Computed values

[r²SCAN+rVV10] initially bare Au(111), after adsorbing 20.6 O per nm², 0.87 nm² cell (remark: a rebuilt layer, which a real surface needn't reach; from a provisional projection): avg. ICOHP(Au–Au) of intact backbonds before modification (lifted surface Au bound to 3 added O) = -0.74 eV, average ICOHP of the intact back bonds to Au after modification, for a lifted surface Au atom bonded to 3 added O = -0.45 eV